Si3C2 (Cm, monoclinic), (001)-plane biaxial strain: +0.8% by GGA-PBEsol -> electronic DOS in a window of about ±0.2 eV centered on the Fermi energy 0.149 states/eV per atom, strain energy 1.278 meV/atom, average in-plane normal stress (+ tensile, − compressive) 2.166 GPa
Fe5In (P-3m1) by optB88-vdW -> electronic DOS in a window of about ±0.2 eV centered on the Fermi energy 0.706 states/eV per atom, degree of spin polarisation around EF -21.21 %, maximum site-projected spin moment 2.433 μB